Simulation summary

PBEsol ΔSCF on HSE06 geometries run on Hf0.5Zr0.5O2 (orthorhombic, (100) orientation) on SiO2 (amorphous), Si atom (bonded to 4 O at 1.59 to 1.82 Å; 2.9 Å from the defect's centre; 6.1 Å into the amorphous SiO2 from the other interface) at an O vacancy (charge +2; 4.6 Å into the amorphous SiO2 from the interface) in a stack (remark: atoms' shifts narrowly missed their lab check; one small model of the interface; the alloy is an ordered stand-in; atoms move off their sites; the frozen core made Si's shifts 12% too large in test molecules) finished: Si 2p ΔBE, final-state part (with defect minus without, same atom) = -0.13 eV
PBEsol ΔSCF on HSE06 geometries run on Si(001)–SiO2 interface model 3, Si atom (bonded to 3 Si at 2.32 to 2.36 Å; 2.1 Å from the defect's centre; 4.6 Å into the Si from the interface) at a Si vacancy (charge -2; 3.4 Å into the Si from the interface) in a stack (remark: atoms' shifts narrowly missed their lab check; one small model of the interface; the frozen core made Si's shifts 12% too large in test molecules) finished: Si 2p ΔBE, final-state part (with defect minus without, same atom) = -0.20 eV
PBEsol ΔSCF on HSE06 geometries run on m-HfO2(001)/a-SiO2 heterostructure, Si atom (bonded to 4 O at 1.57 to 1.88 Å; 1.7 Å from the defect's centre; 3.8 Å into the amorphous SiO2 from the interface) at an O vacancy (charge +2; 4.6 Å into the amorphous SiO2 from the interface) in a stack (remark: atoms' shifts narrowly missed their lab check; one small model of the interface; a final state kept from drawing electrons into an empty level; the frozen core made Si's shifts 12% too large in test molecules) finished: Si 2p ΔBE, final-state part (with defect minus without, same atom) = -0.17 eV